{"compound": "MnCo3", "space_group": "No. 123", "system": "(1 1 0) surface plane, 3.9 Å thick layer", "method": "WC", "net moment [μB/atom]": 2.17}
{"compound": "PtAgCuZn", "space_group": "No. 25", "system": "neutral antisite silver on the zinc sublattice, supercell of 32 atoms", "method": "DFT-PBEsol", "density of states within about 0.4 eV of the Fermi level [states/eV per atom]": 0.320}
{"compound": "Nb2C (niobium subcarbide)", "space_group": "No. 164", "system": "(11-20) surface plane, 7.8 Å thick layer", "method": "PET-OMat-S (machine-learned potential)", "surface energy [J/m2]": 2.87}
{"compound": "BiOBr (bismuthyl bromide)", "system": "freestanding sheet", "method": "HSE06@PBE", "ionization energy [eV]": 7.82}